DFT results

TaNb2 [I4/mmm]
functional: DFT-r2SCAN
bulk modulus: 185 GPa

La3Ag2Al [P4/mmm]
functional: DFT-r2SCAN
bulk modulus: 53 GPa

TiNb2Pt [Ama2]
functional: DFT-r2SCAN
bulk modulus: 205 GPa

EuHg [Pm-3m]
functional: DFT-r2SCAN
bulk modulus: 42 GPa

orthorhombic YFO
functional: r2SCAN+U
bulk modulus: 194 GPa

α-quartz BeF2 [P3121]
functional: DFT-r2SCAN
bulk modulus: 24 GPa
measured: BeF2 (amorphous): bulk modulus = 19 GPa (adiabatic)

HfZr5C6 [C2/m]
functional: DFT-r2SCAN
bulk modulus: 233 GPa

Y3InS6 [Pnnm]
functional: DFT-r2SCAN
bulk modulus: 85 GPa

Sc3CoRu2 [P4/mmm]
functional: DFT-r2SCAN
bulk modulus: 130 GPa

La3ON2 [P-3m1]
functional: DFT-r2SCAN
bulk modulus: 130 GPa

BaPr2MnS5 [I4/mcm]
functional: DFT-r2SCAN
bulk modulus: 62 GPa

BaMgNiH4 [P213]
functional: DFT-r2SCAN
bulk modulus: 50 GPa